First-principles data

formula & case & method & remark & elastic modulus C44 [GPa] & elastic modulus C55 [GPa] & elastic modulus C66 [GPa] \\
\hline
polar orthorhombic (Pca21) ZrO2 with Ba on 3.12% of the cation sites and W on 3.12% of the cation sites & stress-free, one quasi-random Zr30BaWO64 cell, single domain, axis 1 the long one and 3 along the polarization as counted from fluorite & DFT-HSE06 & not checked against measurements & 79 & 50 & 94 \\